Crystal; Case; Functional; Remark; Energy change per molecule on reaction of the gas with the uncoated surface (negative if energy is released) [eV]
clean Cu(100); ordered monolayer of the thiol C4H10S (R-SH → RS* + ½ H2, R = butyl), molecular coverage 3.94 nm⁻², 1 per periodic cell; r2SCAN+rVV10 on rev-vdW-DF2 geometries; "not checked against measurements; without the metal adatoms that real thiolates bind"; -1.99